crystal & space group & case & functional & result \\
\hline
LiLa2O3H (010) surface & Immm & film thickness 7.5 Å & HSE06 & extent of the slab's atomic coordinates along the surface normal 6.321 Å; shortest interatomic distance 1.780 Å \\
hcp Ba (0001) surface & - & film thickness 10.7 Å & r2SCAN & extent of the slab's atomic coordinates along the surface normal 7.217 Å \\